At the DFT (r2SCAN) level, ZnNbTi2 in I4/mmm shows a cell parameter a of 3.965 Å, a unit-cell edge length c of 8.324 Å, a ρ_calc of 6.446 g/cm^3 and an avg. NN distance rNN of 2.804 Å.

According to DFT-PBEsol, Zn3Cd2MgO6 in P3m1 has a formation enthalpy of -1.47 eV/atom.

At the B1WC level, ZnLiKS2 in I-4m2 shows a theoretical E_gap of 3.54 eV.

According to MACE-MPA-0 (machine-learned potential), Sn2ZnCdO6 in R3 has a bulk modulus of 129 GPa.

At the vdW-DF3-opt2 level, SnMg in Pm-3m (with the lattice vectors of InSn) (remark: doubtful) shows a mean Fermi speed of 11.77 10⁵ m/s.

According to rev-vdW-DF2, ScLa2 in Cmcm has an atomic volume of 33.1 A^3/atom.

According to DFT (r2SCAN), In2CdSiN4 in I-42m (pressure: 10 GPa) has an atomic volume of 12.9 A^3/atom.

At the rev-vdW-DF2 level, PbCa3S4 in P4/mmm shows a theoretical minimum direct energy gap of 1.197 eV.

According to DFT-PBEsol, Li2InRhO4 in P2/m has a bulk modulus of 112 GPa.

At the hybrid DFT (HSE06) level, Ag2PdY3 in P4/mmm (pressure: 0.5 GPa) shows a lowest optical-branch frequency at the BZ center (negative for an imaginary mode) of 56.55 cm⁻¹.

According to DFT-PBEsol, Ga2InN2As in P3m1 has a bulk resistivity × MFP, basal plane of 41.19 10⁻¹⁶ Ω m², a ρλ along the c-axis of 146.6 10⁻¹⁶ Ω m², a Poisson's ratio (Voigt–Reuss–Hill average) of 0.317, a Vickers hardness predicted by an empirical model of 6.862 GPa, a longitudinal sound velocity vl (polycrystalline) of 5.273 km/s and a polycrystalline shear wave velocity of 2.730 km/s.

At the DFT-PBEsol level, IrCsTe2 in R-3m (uniaxial strain ∥ [0001]: +1.5%) (remark: doubtful) shows a mean clamped-ion dielectric constant of 13.29 and a directionally averaged long-wavelength refractive index of 3.645.

At the rVV10 level, PbCl4 in I-42m (pressure: 3 GPa) shows a theoretical E_gap of 0.81 eV.

According to hybrid DFT (HSE06), Ag2BaS2 in P-3m1 has a theoretical E_gap of 1.99 eV.

At the PET-OMAD-S (machine-learned potential) level, B2NP in P3m1 (+3% (10-10) biaxial strain) shows an atomic volume of 9.1 A^3/atom.

At the r2SCAN0 level, Si in P21/m (pressure: 8 GPa) shows a theoretical minimum direct energy gap of 1.504 eV. As measured, Si (phase not stated) at ambient pressure has a smallest direct gap of 3.4 eV (4 K).

At the DFT-PBEsol level, NaSr2CsCl6 in R3 shows an atomic volume of 32.2 A^3/atom.

According to hybrid DFT (HSE06), MnCu4Se4 in I-42m (pressure: 8 GPa) has a theoretical E_gap of 0.00 eV.

According to rVV10, ordered PtS1.5Se0.5 in Pm (remark: without LO-TO splitting) has a maximum zone-center phonon frequency (no LO-TO splitting) of 315 cm⁻¹.

At the DFT (r2SCAN) level, InK4IBr4 in I4/m shows a mean clamped-ion dielectric constant of 3.148, a directionally averaged long-wavelength refractive index of 1.774 and a signed birefringence (nε − nω) of 0.208.

At the DFT-PBEsol level, MgPb3Se2Te2 in R3m (-1% (10-10) biaxial strain) shows a theoretical E_gap of 0.39 eV.

According to WC, Cs2SeN2 in R-3m has a theoretical E_gap of 1.19 eV.

At the r2SCAN+D3(BJ)-ATM+SOC level, Bi4CdZnSr4 in Cm shows a formation enthalpy of -0.85 eV/atom.

At the r2SCAN+SOC level, Y3Sb2S in P-3m1 shows an electronic DOS in a window of about ±0.2 eV centered on the Fermi energy of 0.278 states/eV per atom.